We ran one-shot HSE06 on r2SCAN+rVV10 orbitals and geometries on an unsupported 5-cation-layer Hf0.5Zr0.5O2 (-111) slab cleaved from the monoclinic P21/c phase (Hf and Zr in alternate planes, with 4 × (O replaced by NH) on each face per 44 Å² cell) (remark: not checked against measurements; sensitive to the arrangement of H; the k-mesh can miss a band edge) and found that its electron affinity (EA) based on the bulk conduction band edge, averaged over the top and bottom surfaces is 0.26 eV.